Formula & Space group & Case & Method & Remark & Surface energy [J/m2] \\
\hline
tetragonal BaGeLi2S4 & I-42m, tetragonal & (100) slab, film thickness 16.7 Å & vdW-DF-cx & doubtful: it includes the strain energy of another functional's geometry & 0.64 \\
orthorhombic CuO2Sr & - & (001) slab, film thickness 6.0 Å & DFT (PBE) & - & 0.89 \\
SrZn2N2 & P-3m1 & (11-20) surface, 3.6 Å film & PBE+D3 & doubtful: it includes the strain energy of another functional's geometry & 1.28 \\
rhombohedral MgNiO2 & R-3m, rhombohedral & (11-20) slab, film thickness 4.5 Å & PET-OMat-S (machine-learned potential) & - & 2.20 \\